Computed values

Al3SbAs2 (Cmc21) was studied in PBE, where its energy of mixing from AlSb and AlAs in the P63mc structure equals 12.98 meV/atom and its hole mass (harmonic mean over directions) equals 0.267 m_e. The (100) surface of α-ZrSi (Pnma) (3.5 Å film) was studied in PET-OMAD-S (machine-learned potential), where its surface energy equals 2.4 J/m2. The (100) surface of Mg5O6Zn (#12) (6.4-Å-thick slab) was studied in PBE, where its surface energy equals 0.9 J/m2. Within rev-vdW-DF2, CdZnAsPS6 (P1) is found to have a volume of 22 Å³/atom. The (010) surface of Li2N4SbTa (#12) (7.7-Å-thick slab) was studied in PBE, where its calculated band gap equals 0.0 eV. Within PBE, GaN3Sc2 (#164) is found to have a lattice constant a of 3.156 Å, a lattice constant c of 7.575 Å, a density of 5.124 g/cm³, a mean distance to the nearest neighbour of 2.206 Å and a shortest distance between two atoms of 2.181 Å. Within r2SCAN, Zn substituting for Ni (next to 4 Co, 4 Fe and 4 Ni) in Fe2Co3Ni3 (P4mm) (16.7% Zn) is found to have a density of states within about 0.4 eV of the Fermi level of 0.664 states/eV per atom, a spin polarisation near the Fermi level of -58.49 %, a net spin moment of the cell of 24.59 μB and a largest spin moment on one atom of 2.929 μB. Within HSE06+D3(BJ), the (11-20) surface of Al2NP (#160) (8.6-Å-thick slab) is found to have an ionization energy of 5.4 eV.